First-principles data

With ωB97M-V/SMD//B3LYP-D4, we obtain for the aqueous cleavage of the Zn-O bond of Zn(OH)(H2O)2-OIn(OH)2(H2O) (a cluster model of an oxide of In, Ga, Zn or Sn, such as IGZO or ITO) by H2O2 (keeping its O-O bond) (pathway with the entering group first bound to the metal, at 1 M etchant with 3 more explicit waters) (remark: this method missed its lab check; includes the metal's uptake of water; the metal may hold too few waters; forms with a further bridge, which can be much lower, were left out) a free energy of the pre-reaction complex with respect to the isolated reactants at 25 °C of -6.0 kJ/mol, a ΔG(separated reactants → TS1) for Zn-O formation with 2 H transfers at 25 °C of 21.1 kJ/mol, a ΔG of the intermediate vs. separated reactants (bond intact, new ligand other than H2O on the metal, 25 °C) of -3.4 kJ/mol, a Gibbs free energy of TS2 (Zn–O bond cleavage) relative to the separated reactants at 25 °C of 25.8 kJ/mol and a Gibbs energy ΔG of the post-reactive complex relative to the reactants at infinite separation (25 °C) of 14.9 kJ/mol.

Calculations on the aqueous-phase hydrolysis of the Al-N linkage by water in the Al(OH)2(H2O)-NHAl(OH)2(H2O) cluster representing AlN (hydrolysis pathway, in pure water, 3 extra water molecules treated explicitly) with PBE0-D3(BJ)/SMD//B3LYP-D4 (remark: this method missed its lab check; includes the metal's uptake of water; the metal may hold too few waters; forms with a further bridge, which can be much lower, were left out) yield a free energy of the pre-reaction complex with respect to the isolated reactants at 25 °C of -11.1 kJ/mol, a G(TS) − ΣG(isolated reactants) for Al–N bond cleavage at 25 °C of 46.2 kJ/mol and a Gibbs energy ΔG of the post-reactive complex relative to the reactants at infinite separation (25 °C) of -54.9 kJ/mol.

With LC-ωPBE-D3(BJ)/SMD//B3LYP-D4, we obtain for the aqueous cleavage of the Si-H bond of Si(BH3⁻)(SiH3)(OH)-H (a cluster model of silicon with boron) by HF (1 M etchant, 3 more waters treated explicitly, associative channel) (remark: this method missed its lab check) a free energy of the pre-reaction complex with respect to the isolated reactants at 25 °C of 21.5 kJ/mol, a free energy of TS1 (Si–F formation with H transfer) relative to the isolated reactants at 25 °C of 95.4 kJ/mol, a ΔG(INT) vs. separated reactants (adduct, 25 °C) of 92.1 kJ/mol, a relative Gibbs free energy of transition state 2 at 25 °C (Si–H bond cleavage plus 3 H transfers, separated reactants = 0) of 110.9 kJ/mol and a Gibbs energy ΔG of the post-reactive complex relative to the reactants at infinite separation (25 °C) of -74.4 kJ/mol.

With PBE0-D3(BJ)/SMD//B3LYP-D4, we obtain for the aqueous cleavage of the Si-Si bond of SiH(OH)-SiH2 in the ring SiH(OH)(SiH2)3 (a cluster model of amorphous silicon) by HF (1 M etchant, 3 more waters treated explicitly, associative channel) (remark: this method missed its lab check) a free energy of the pre-reaction complex with respect to the isolated reactants at 25 °C of 16.5 kJ/mol, a free energy of TS1 (Si–F formation with H transfer) relative to the isolated reactants at 25 °C of 54.9 kJ/mol, a G_rel of the 1st intermediate (adduct, T = 25 °C, referenced to separated reactants) of 38.0 kJ/mol, a G_rel of the second TS (Si–Si bond rupture, 25 °C, zero at the isolated reactants) of 51.7 kJ/mol, a ΔG(IM2) relative to isolated reactants (bond cleaved, new group on central atom, T = 25 °C) of 17.6 kJ/mol and a Gibbs energy ΔG of the post-reactive complex relative to the reactants at infinite separation (25 °C) of -116.1 kJ/mol.

With ωB97M-V/C-PCM//B3LYP-D4, we obtain for the aqueous-phase H3PO4 attack that cleaves the Hf–O bond of the Hf-silicate model cluster HfF3-OSi(OH)3 (pathway with the entering group first bound to the metal, at 1 M etchant with 3 more explicit waters) (remark: this method missed its lab check; includes the metal's uptake of water; the metal may hold too few waters; forms with a further bridge, which can be much lower, were left out) a free energy of the pre-reaction complex with respect to the isolated reactants at 25 °C of -129.3 kJ/mol, a Gibbs free energy of the first intermediate (bond intact, new non-water ligand on the metal) relative to the separated reactants at 25 °C of -70.5 kJ/mol, a Gibbs free energy change at 25 °C from the separated reactants to the second intermediate, with the bond intact and a new non-water ligand on the metal center of -149.3 kJ/mol, a ΔG‡ for H transfer via TS3 measured from the separated reactants at 25 °C of -116.6 kJ/mol, a Gibbs free energy of the third intermediate (bond intact, new non-water ligand on the metal) relative to the separated reactants at 25 °C of -126.4 kJ/mol and a Gibbs energy ΔG of the post-reactive complex relative to the reactants at infinite separation (25 °C) of -133.2 kJ/mol.

With ωB97M-V/SMD//B3LYP-D4, we obtain for the aqueous cleavage of the Ti-N bond of Ti(OOH)(OH)2-NHTi(OH)3 (a cluster model of titanium nitride in peroxide) by H3PO4 (pathway with the entering group first bound to the metal, at 1 M etchant with 3 more explicit waters) (remark: this method missed its lab check; includes the metal's uptake of water; the metal may hold too few waters; forms with a further bridge, which can be much lower, were left out) a free energy of the pre-reaction complex with respect to the isolated reactants at 25 °C of -13.0 kJ/mol, a Gibbs free energy of the first transition state (Ti-O bond formation) relative to the separated reactants at 25 °C of 24.9 kJ/mol, a Gibbs free energy of the first intermediate (bond intact, new non-water ligand on the metal) relative to the separated reactants at 25 °C of 11.6 kJ/mol, a Gibbs free energy change at 25 °C from the separated reactants to the second intermediate, with the bond intact and a new non-water ligand on the metal center of -36.1 kJ/mol, a G_rel of the 3rd TS (Ti-N bond-breaking step, T = 25 °C, zero at isolated reactants) of -4.7 kJ/mol and a Gibbs energy ΔG of the post-reactive complex relative to the reactants at infinite separation (25 °C) of -81.6 kJ/mol.

Calculations on the aqueous cleavage of the Si-As bond of Si(OH)3-AsH2 (a cluster model of arsenic-doped silicon) by F⁻ (1 M etchant, 3 more waters treated explicitly, associative channel) with PBE0-D3(BJ)/SMD//B3LYP-D4 (remark: this method missed its lab check) yield a free energy of the pre-reaction complex with respect to the isolated reactants at 25 °C of 10.2 kJ/mol, a Gibbs free energy of the first transition state (Si-F bond formation) relative to the separated reactants at 25 °C of 45.9 kJ/mol, a G_rel of the 1st intermediate (adduct, T = 25 °C, referenced to separated reactants) of 34.2 kJ/mol, a ΔG(IM2) relative to isolated reactants (bond cleaved, new group on central atom, T = 25 °C) of -4.3 kJ/mol, a ΔG‡ for H transfer via TS3 measured from the separated reactants at 25 °C of 10.2 kJ/mol and a Gibbs energy ΔG of the post-reactive complex relative to the reactants at infinite separation (25 °C) of -41.5 kJ/mol.

With ωB97M-V/C-PCM//B3LYP-D4, we obtain for the reaction of aqueous HF plus H3O⁺ that breaks the Sn–N bond in a Sn(OH)3-NHSn(OH)3 cluster representing the oxidized surface of tin nitride (via initial addition of the incoming ligand to the metal, 1 M etchant as a preformed complex, 3 added explicit waters) (remark: this method missed its lab check; includes the metal's uptake of water; the metal may hold too few waters; forms with a further bridge, which can be much lower, were left out) a free energy of the pre-reaction complex with respect to the isolated reactants at 25 °C of -114.1 kJ/mol, a Gibbs free energy of the first transition state (Sn-F bond formation) relative to the separated reactants at 25 °C of -101.3 kJ/mol, a ΔG of the intermediate vs. separated reactants (bond intact, new ligand other than H2O on the metal, 25 °C) of -178.4 kJ/mol, a Gibbs free energy of TS2 (Sn–N bond cleavage) relative to the separated reactants at 25 °C of -92.3 kJ/mol and a Gibbs energy ΔG of the post-reactive complex relative to the reactants at infinite separation (25 °C) of -172.6 kJ/mol.

Calculations on the aqueous oxidation of the Si-H bond of Si(SiH3)3-H (a cluster model of silicon) by H2O2 with NH3 (multi-step oxidation pathway, 3 extra explicit waters, 1 mol L⁻¹ pre-associated etchant) with LC-ωPBE-D3(BJ)/SMD//B3LYP-D4 (remark: this method missed its lab check) yield a free energy of the pre-reaction complex with respect to the isolated reactants at 25 °C of 32.6 kJ/mol, a Gibbs free energy of the first transition state (Si-O bond formation) relative to the separated reactants at 25 °C of 75.0 kJ/mol, a ΔG(INT) vs. separated reactants (adduct, 25 °C) of 62.6 kJ/mol, a free energy of the second transition state (formation of the H-O bond with cleavage of the Si-H and O-O bonds) with respect to the isolated reactants at 25 °C of 151.4 kJ/mol and a Gibbs energy ΔG of the post-reactive complex relative to the reactants at infinite separation (25 °C) of -379.5 kJ/mol.

With PBE0-D3(BJ)/SMD//B3LYP-D4, we obtain for the Si(GeH3)(SiH3)(OH)-SiH3/OH⁻ etch reaction (SiGe cluster model, Si-Si bond breaking, aqueous) (1 M etchant, 3 more waters treated explicitly, associative channel) (remark: this method missed its lab check) a free energy of the pre-reaction complex with respect to the isolated reactants at 25 °C of -16.1 kJ/mol, a Gibbs free energy of the first transition state (Si-O bond formation) relative to the separated reactants at 25 °C of 45.7 kJ/mol, a G_rel of the 1st intermediate (adduct, T = 25 °C, referenced to separated reactants) of 7.9 kJ/mol, a G_rel of the second TS (Si–Si bond rupture, 25 °C, zero at the isolated reactants) of 37.5 kJ/mol, a ΔG(IM2) relative to isolated reactants (bond cleaved, new group on central atom, T = 25 °C) of 11.2 kJ/mol and a ΔG‡ for H transfer via TS3 measured from the separated reactants at 25 °C of 8.1 kJ/mol.

With r2SCAN-D4/SMD//B3LYP-D4, we obtain for the aqueous GeH(GeH3)2-H + HF2⁻ reaction (Ge–H scission in a cluster model of Ge) (2 more waters included explicitly, 1 mol dm⁻³ etchant, proceeds directly with no adduct) (remark: this method missed its lab check) a free energy of the pre-reaction complex with respect to the isolated reactants at 25 °C of 28.6 kJ/mol, a free energy barrier measured from the isolated reactants at 25 °C for forming Ge–F and breaking Ge–H with H transfer of 122.0 kJ/mol and a Gibbs energy ΔG of the post-reactive complex relative to the reactants at infinite separation (25 °C) of 20.5 kJ/mol.

Calculations on Ga–O bond cleavage in Ga(OH)2(H2O)-OGa(OH)2(H2O) (Ga2O3 cluster model) by HF2⁻ and NH4⁺ in aqueous solution (via initial addition of the incoming ligand to the metal, 1 M etchant as a preformed complex, 3 added explicit waters) with ωB97M-V/C-PCM//B3LYP-D4 (remark: this method missed its lab check; includes the metal's uptake of water; the metal may hold too few waters; forms with a further bridge, which can be much lower, were left out) yield a free energy of the pre-reaction complex with respect to the isolated reactants at 25 °C of -12.5 kJ/mol, a Gibbs free energy of the first transition state (Ga-F bond formation) relative to the separated reactants at 25 °C of 13.1 kJ/mol, a Gibbs free energy of the first intermediate (bond intact, new non-water ligand on the metal) relative to the separated reactants at 25 °C of -22.1 kJ/mol, a Gibbs energy at 25 °C of the second transition state, where the gallium–fluorine bond forms, referenced to infinitely separated reactants of -11.9 kJ/mol, a Gibbs free energy change at 25 °C from the separated reactants to the second intermediate, with the bond intact and a new non-water ligand on the metal center of -61.1 kJ/mol and a G_rel of the 3rd TS (Ga-O bond-breaking step, T = 25 °C, zero at isolated reactants) of -34.8 kJ/mol.